DFT results

r2SCAN + one-dimensional multiphonon theory with HSE06 coupling gives the fluorine-vacancy pair (F_O–Va_O) in alpha-aluminum oxide [No. 167] (overall spin moment 0 μB when the defect charge is +3, 1 μB when it is +2, metastable arrangement when it is +2) (remark: the pair isn't bound at some charges; the repulsion is overstated; such values missed their lab check badly, and real capture can be far faster) a hole capture cross section by direct multiphonon emission at 300 K for the defect in charge state +2 of 2.8e-22 cm².